Calculated properties

We ran r2SCAN+rVV10 on rescaled r2SCAN geometries on the V_Ru–Ar complex in RuO2 in P42/mnm, No. 136 (Ar next to 6 O, including the vacancy's formation, Ar taken from Ar gas, removed Ru referred to the pure element) (remark: not checked against measurements; run without spin, though r2SCAN would give the crystal moments) and found that its energy of solution ΔE_sol (ZPE not included) is 7.40 eV and its energy of solution corrected for zero-point vibrations using r2SCAN frequencies is 7.45 eV.
When the reaction Al(CH3)2F* → Al(CH3)F* + CH3* on Al/Co-terminated CoAl(110) is calculated with optB88-vdW//rev-vdW-DF2 (remark: the same calculation in rev-vdW-DF2 missed its lab check), the intrinsic activation energy of the surface step, from the adsorbed reactant is 0.29 eV and the E_TS relative to the gas-phase reactant is -1.05 eV.
When a C atom (in a molecule with no bond to the surface; bonded to 3 H and C) of intact adsorbed (1,5-cyclooctadiene)(ethylcyclopentadienyl)iridium on (101) surface of α-cristobalite SiO2 with a single-silanol density of 4.9 nm⁻² (coverage 0.61 per nm²) is calculated with PBEsol ΔSCF on r2SCAN+rVV10 geometries (remark: not checked against measurements), the core-level C 1s binding-energy shift (relative to C bonded to 3 H and C in gaseous Ir(EtCp)(cod)) is 0.08 eV.
We ran HSE06 on Al(Ga)-Fe(Ga) in beta-Ga2O3 (charge 0, spin 5/2, on the Ga site with 6 O at a mean 2.00 Å and the Ga site with 6 O at a mean 2.00 Å, about C1 symmetry, nucleus: Al with 6 O at 1.89 to 2.00 Å, part of the defect, 3.03 Å from the atom with the most spin) (remark: the isotropic part lacks core polarization) and found that its ²⁷Al Fermi contact coupling A_iso is 1.10 MHz and its ²⁷Al anisotropic hyperfine constant b (A∥ = a + 2b) is 0.73 MHz.
When [Ru(C6H4O2)2(OH)(H2O)]²⁻ in aqueous solution (octahedral, doublet, ligand bound by 4 phenolic O; ligand, in any protonation state: catecholate) is calculated with ωB97M-V/SMD//B3LYP-D4 with 12 explicit outer waters, the total IAO charge on the outer water molecules is -0.62 e.
When Mo(i) in Ge4SeS3 in P-1, No. 2 (an ordered alloy) is calculated with HSE06, the distance between Mo and its nearest neighbor S in the +4 charge state is 2.42 Å, the distance between Mo and its nearest neighbor S in the +3 charge state is 2.42 Å, the distance between Mo and its nearest neighbor Ge in the +2 charge state is 2.44 Å, the distance between Mo and its nearest neighbor Ge in the 0 charge state is 2.38 Å, the distance between Mo and its nearest neighbor Ge in the -2 charge state is 2.46 Å and the distance between Mo and its nearest neighbor S in the -4 charge state is 2.40 Å.
We ran CCSD(T)//ωB97X-D3(BJ) on the gas-phase DEA pathway of NbF5(PH3) with NbF5⁻ as the ionic fragment and PH3 as the neutral fragment (remark: not checked against measurements) and found that its thermochemical threshold at 0 K is -1.38 eV.
We ran rev-vdW-DF2 on CH3OH adsorbed on Ru(10-15) precovered with 5.9 C2H5 per nm² (1.35 nm² cell) (remark: this method missed its lab check on clean surfaces; the layer has a lower arrangement that the search missed; the search may have missed a lower arrangement of the layer) and found that its energy of adsorption (negative = exothermic) is -0.53 eV and its weakening of adsorption relative to the clean surface (positive if weaker) is 0.49 eV.